Simulation summary

[HSE] HfO2 (Pca21), aluminum-on-hafnium substitution adjacent to a tantalum-on-hafnium substitution, charge +1, spin 1/2, about C1 symmetry, nucleus: Hf with 7 O at 2.01 to 2.33 Å, 2.33 Å from the atom with the most spin (remark: the electron may be partly the host's own; the isotropic part lacks core polarization): principal ¹⁷⁷Hf hyperfine value (smallest in size) = -8.26 MHz, principal ¹⁷⁷Hf hyperfine value (middle in size) = -8.37 MHz, principal ¹⁷⁷Hf hyperfine value (largest in size) = -8.81 MHz